According to HSE06, a two-dimensional crystal of ReNbS2Te2 (biaxially strained in plane by +1.2%) (remark: doubtful) has an electron affinity of 3.54 eV. At the PBE+D3(BJ) level, orthorhombic ZnGeN2 (Pna21) shows a hole mass (harmonic mean over directions) of 0.462 m_e. At the PET-MAD-S 1.6 (machine-learned potential) level, Cu3BrI2 (Cm) (Cm order) shows a volume of 25.7 Å³/atom. At the WC level, WCoPtNi (Pmmm, orthorhombic) shows a density of states within about 0.2 eV of the Fermi level of 1.312 states/eV per atom.